DFT results

1. SnGe2Se2Te [Cmc21], (110) surface, 17.1 Å film: LDA ionization potential 4.74 eV